DFT results

Formula, Space group, Case, Method, Remark, "Shortest Er–O bond length, q = +3 [Å]", "Δr(Er) from the lattice site, q = +3 [Å]", "Shortest Er–O bond length, q = 0 [Å]", "Δr(Er) from the lattice site, q = 0 [Å]", "Shortest Er–O bond length, q = -1 [Å]", "Δr(Er) from the lattice site, q = -1 [Å]"
Si2ON2, Cmc21, Er on Si's site, r2SCAN, this charge state isn't settled, 2.06, 2.47, 2.02, 0.77, 2.03, 0.35